First-principles data

compound & space group & case & theory & median free path of the heat carriers [nm] & median group speed of heat-conducting phonon modes [km/s] & median phonon lifetime (heat-carrying modes) [ps] \\
\hline
ordered Mg0.25Zn0.75S & I-42m, tetragonal & 600 K & r2SCAN meta-GGA & 130 & 2.9 & 40 \\
BaMnO8Se2 & R-3, rhombohedral & 600 K & r2SCAN+U & 4.2 & 2.1 & 1.6 \\
Rb2Li14Pb3O14 & Immm & at 300 K & r2SCAN meta-GGA & 38 & 2.6 & 11 \\
Sr2LaIrO6 & R-3 & at 300 K & r2SCAN meta-GGA & 4.8 & 2.3 & 2.1 \\
CsO12P3Zr2 & R-3c, rhombohedral & 600 K & r2SCAN meta-GGA & 2.0 & 2.6 & 0.82 \\
Al3ClGe3Na4O12 sodalite & - & 600 K & r2SCAN meta-GGA & 46 & 2.7 & 11 \\
columbite-type NiO6V2 & Pbcn, orthorhombic & 300 K & r2SCAN+U & 28 & 3.7 & 6.2 \\
O10Sc2Si3Sr & P21/m, monoclinic & 300 K & r2SCAN meta-GGA & 36 & 3.4 & 11 \\
KS2Sc & R-3m, rhombohedral & 600 K & r2SCAN meta-GGA & 5.9 & 2.9 & 2.1 \\
Nd3CuGeS7 & P63 & at 300 K & r2SCAN meta-GGA & 48 & 2.5 & 18 \\
BaAlSi5O2N7 & P1 & at 300 K & r2SCAN meta-GGA & 9.2 & 3.0 & 3.2 \\
Mg3SiO4F2 & Pnma & at 300 K & r2SCAN meta-GGA & 37 & 4.4 & 7.4 \\
CuNi2O8P2 & P21/c, monoclinic & 300 K & r2SCAN+U & 58 & 3.2 & 16 \\
Fe4NiO8Zn & R3m, rhombohedral & 600 K & r2SCAN+U & 71 & 3.8 & 17 \\
CaCuO2 & Cmmm & at 600 K & r2SCAN meta-GGA & 2.7 & 3.8 & 0.74 \\
Ba2CaTe3 & P-3m1, trigonal & 300 K & r2SCAN+rVV10 & 24 & 1.6 & 14 \\